At the GFN1-xTB (tight binding) level, In3GaN4 (space group No. 156) shows a mean atomic volume of 16.1 A^3/atom.

According to revPBE+D3(BJ), InGaN2 (space group No. 156) has a mean atomic volume of 13.4 A^3/atom.